When KMgF₃(100) (Pm3̄m)/CsH(100) (Fm3̄m) is calculated with r²SCAN+rVV10 with HSE06 band edges, the valence offset (film less substrate) is -4.35 eV and the conduction offset (film less substrate) is 2.23 eV.
We ran r²SCAN+rVV10 with HSE06 band edges on SrSe(100) (Fm3̄m)/PbSe(100) (Fm3̄m) and found that its valence offset (film less substrate) is -1.15 eV and its conduction offset (film less substrate) is 1.48 eV.